1. MoHfO$_4$ [C2/m]: r²SCAN+U r.m.s. amplitude of vibration of hafnium parallel to the a axis at 298 K 0.060 Å, rms displacement of Hf along the b axis at 298 K 0.071 Å, u$_{rms}$,∥c(Hf, 298 K) 0.054 Å, r.m.s. amplitude of vibration of molybdenum parallel to the a axis at 298 K 0.057 Å, rms displacement of Mo along the b axis at 298 K 0.056 Å, u$_{rms}$,∥c(Mo, 298 K) 0.050 Å
2. Pt$_2$La$_2$O$_7$ [Fd$\bar{3}$m]: r2SCAN E above hull 1 meV atom⁻¹, cohesive energy per atom 5.68 eV/atom, mass per unit volume 8.85 g cm⁻³, formation energy with SOC -2.141 eV/atom
3. C14 ZrAl2 [P63/mmc]: r2SCAN unscreened plasma frequency 2.1 eV, r.m.s. band velocity at the Fermi level 0.29 ×10⁶ m/s, density of states at the Fermi level for both spins 0.36 per eV per atom, λ$_e$-ph 0.14, transport EPC parameter 0.16, energy below which phonons contribute 50% of the transport coupling constant λ$_{tr}$ 23 meV
4. chalcopyrite zinc tin diphosphide: r2SCAN thermal expansion contribution to the band gap temperature coefficient at 300 K -0.09 meV/K, lattice expansion contribution to the zero-point renormalization of the band gap -25 meV, band gap shift at 300 K due to zero-point and thermal lattice expansion -38 meV